compound, case, theory, remark, result
InGaZnO₄:Sb (R3m) at a doping concentration of 7.7×10²⁰ cm⁻³ (6.25% of Zn replaced), "crystal with Ga and Zn in separate layers, periodic array of neutral dopants, at the undoped r2SCAN lattice, site symmetry m, no spin-orbit coupling", r²SCAN, not checked against measurements; the Fermi level is uncertain, EF relative to the CB edge 0.674 eV
SiGe (F-43m) with Sb on 6.25% of the Si sites (1.5×10²¹ cm⁻³), "ordered alloy, periodic array of neutral dopants, at the undoped r2SCAN lattice, no spin-orbit coupling", LAK on r²SCAN geometries, not checked against measurements; the sampled k-points may miss some valleys, EF − EC (undoped host with the same number of electrons in jellium) 0.348 eV
"3C-SiC:Sb (F-43m, [Sb] = 3.0×10²¹ cm⁻³, 6.25% of Si sites)", "periodic array of neutral dopants, at the undoped r2SCAN lattice, no spin-orbit coupling", HSE06 on r²SCAN geometries, not checked against measurements, EF relative to the CB edge 0.991 eV
"3C-SiC:N (F-43m, [N] = 1.5×10²¹ cm⁻³, 3.12% of C sites)", "periodic array of neutral dopants, at the undoped r2SCAN lattice, no spin-orbit coupling", LAK on r²SCAN geometries, not checked against measurements, EF − EC (undoped host with the same number of electrons in jellium) 0.631 eV
"heavily tellurium-doped GaN (P63mc, 2.78% of the nitrogen replaced, 1.2×10²¹ dopant atoms/cm³)", "periodic array of neutral dopants, at the undoped r2SCAN lattice, no spin-orbit coupling", TASK on r²SCAN geometries, not checked against measurements, EF − EC (undoped host with the same number of electrons in jellium) 1.334 eV
In-site-doped In₂O₃ (Ia-3) with [Ge]/([Ge] + [In]) = 3.12% (9.5×10²⁰ cm⁻³), "periodic array of neutral dopants, site beside 6 O, at the undoped r2SCAN lattice, site symmetry -3, no spin-orbit coupling", r²SCAN, "not checked against measurements; another form is close in energy, and other methods may prefer it", EF relative to the CB edge 1.207 eV
silicon-doped R3m InGaZnO₄ with a dopant concentration of 1.4×10²¹ cm⁻³ (11.1% of the gallium sites), "crystal with Ga and Zn in separate layers, periodic array of neutral dopants, at the undoped r2SCAN lattice, no spin-orbit coupling", LAK on r²SCAN geometries, not checked against measurements, EF relative to the CB edge 1.298 eV
"SnO₂ (tetragonal, P42/mnm) with 1.56% F occupancy of the O site (8.6×10²⁰ cm⁻³)", "periodic array of neutral dopants, at the undoped r2SCAN lattice, no spin-orbit coupling", TASK on r²SCAN geometries, not checked against measurements, "Fermi energy referenced to the CBM (RBA, dopant-free host, same electron density) 1.036 eV; Fermi-level density of states N(EF) for the same number of electrons in rigid host bands 1.5e+21 per eV per cm³"
β-Ga2O3 (C2/m) with Ta on 2.5% of the Ga sites (9.5×10²⁰ cm⁻³), "periodic array of neutral dopants, site beside 6 O, at the undoped r2SCAN lattice, no spin-orbit coupling", r²SCAN, not checked against measurements, EF − EC (undoped host with the same number of electrons in jellium) 1.046 eV
4H-SiC (P63mc) with N on 2.78% of the C sites (1.3×10²¹ cm⁻³), "periodic array of neutral dopants, site beside 4 Si (hexagonal), at the undoped r2SCAN lattice, site symmetry 3m, no spin-orbit coupling", LAK on r²SCAN geometries, "not checked against measurements; another form is close in energy, and other methods may prefer it", EF − EC (undoped host with the same number of electrons in jellium) 0.372 eV
"N-doped 4H-SiC (P6₃mc, 1.56% of C sites substituted, 7.6×10²⁰ cm⁻³)", "periodic array of neutral dopants, site beside 4 Si (quasi-cubic), at the undoped r2SCAN lattice, site symmetry 3m, no spin-orbit coupling", LAK on r²SCAN geometries, "not checked against measurements; another form is close in energy, and other methods may prefer it", "Fermi energy referenced to the CBM (RBA, dopant-free host, same electron density) 0.284 eV; Fermi-level density of states N(EF) for the same number of electrons in rigid host bands 5.8e+21 per eV per cm³"
InAs (F-43m) with a substitutional selenium concentration of 1.1×10²¹ cm⁻³ (6.25% of the arsenic sublattice), "periodic array of neutral dopants, at the undoped r2SCAN+rVV10 lattice, no spin-orbit coupling", TASK on r²SCAN geometries, not checked against measurements; the sampled k-points may miss some valleys, EF − EC (undoped host with the same number of electrons in jellium) 1.399 eV
ZnO (P63mc) with Br on 6.25% of the O sites (2.6×10²¹ cm⁻³), "periodic array of neutral dopants, at the undoped r2SCAN lattice, no spin-orbit coupling", LAK on r²SCAN geometries, not checked against measurements, EF − EC (undoped host with the same number of electrons in jellium) 1.746 eV
"Si₃Ge:P (host space group P-4m2, [P] = 2.5×10²⁰ cm⁻³, 0.694% of Si sites)", "ordered alloy, periodic array of neutral dopants, site beside 4 Si, at the undoped r2SCAN lattice, site symmetry -42m, no spin-orbit coupling", TASK on r²SCAN geometries, "not checked against measurements; another form is close in energy, and other methods may prefer it; the sampled k-points may miss some valleys", EF relative to the CB edge 0.299 eV
"heavily silicon-doped GaN (P63mc, 2.78% of the gallium replaced, 1.2×10²¹ dopant atoms/cm³)", "periodic array of neutral dopants, at the undoped r2SCAN lattice, no spin-orbit coupling", HSE06 on r²SCAN geometries, not checked against measurements, EF relative to the CB edge 1.350 eV
"Si:Te (Fd-3m, [Te] = 9.2×10²⁰ cm⁻³, 1.85% of Si sites)", "periodic array of neutral dopants, at the undoped r2SCAN lattice, no spin-orbit coupling", HSE06 on r²SCAN geometries, not checked against measurements, EF − EC (undoped host with the same number of electrons in jellium) 0.400 eV
germanium-doped R3m InGaZnO₄ with a dopant concentration of 1.4×10²¹ cm⁻³ (11.1% of the gallium sites), "crystal with Ga and Zn in separate layers, periodic array of neutral dopants, at the undoped r2SCAN lattice, no spin-orbit coupling", r²SCAN, not checked against measurements, EF − EC (undoped host with the same number of electrons in jellium) 1.344 eV
InGaZnO₄:Ta (R3m) at a doping concentration of 7.7×10²⁰ cm⁻³ (6.25% of In replaced), "crystal with Ga and Zn in separate layers, periodic array of neutral dopants, at the undoped r2SCAN lattice, no spin-orbit coupling", r²SCAN, not checked against measurements; the Fermi level is uncertain, EF relative to the CB edge 1.374 eV
"F-substituted beta-Ga₂O₃ (C2/m, O-site fraction 1.11%, dopant concentration 6.3×10²⁰ cm⁻³)", "periodic array of neutral dopants, site beside 3 Ga (1 of them tetrahedral), at the undoped r2SCAN lattice, site symmetry m, no spin-orbit coupling", r²SCAN, "not checked against measurements; another form is close in energy, and other methods may prefer it", EF − EC (undoped host with the same number of electrons in jellium) 0.840 eV
"Sb-substituted SiGe (F-43m, 3.7% Sb occupancy on the Ge site, 8.7×10²⁰ cm⁻³)", "ordered alloy, periodic array of neutral dopants, at the undoped r2SCAN lattice, no spin-orbit coupling", r²SCAN, not checked against measurements, EF − EC (undoped host with the same number of electrons in jellium) 0.260 eV
zirconium-doped R3m InGaZnO₄ with a dopant concentration of 1.4×10²¹ cm⁻³ (11.1% of the indium sites), "crystal with Ga and Zn in separate layers, periodic array of neutral dopants, at the undoped r2SCAN lattice, no spin-orbit coupling", TASK on r²SCAN geometries, not checked against measurements, EF relative to the CB edge 1.201 eV
In-site-doped In₂O₃ (Ia-3) with [Si]/([Si] + [In]) = 3.12% (9.5×10²⁰ cm⁻³), "periodic array of neutral dopants, site beside 6 O, at the undoped r2SCAN lattice, site symmetry -3, no spin-orbit coupling", TASK on r²SCAN geometries, "not checked against measurements; another form is close in energy, and other methods may prefer it", EF relative to the CB edge 1.103 eV
"Sb-doped Ge (Fd-3m, 3.12 at.% substitutional Sb, 1.4×10²¹ cm⁻³)", "periodic array of neutral dopants, at the undoped r2SCAN lattice, no spin-orbit coupling, conduction band edge taken at L", HSE06 on r²SCAN geometries, not checked against measurements; the sampled k-points may miss some valleys, EF − EC (undoped host with the same number of electrons in jellium) 0.501 eV
3C-SiC (space group F-43m) with 0.926% of the Si atoms replaced by Bi (4.5×10²⁰ cm⁻³), "periodic array of neutral dopants, at the undoped r2SCAN lattice, no spin-orbit coupling", TASK on r²SCAN geometries, not checked against measurements, "Fermi energy referenced to the CBM (RBA, dopant-free host, same electron density) 0.324 eV; Fermi-level density of states N(EF) for the same number of electrons in rigid host bands 2.2e+21 per eV per cm³"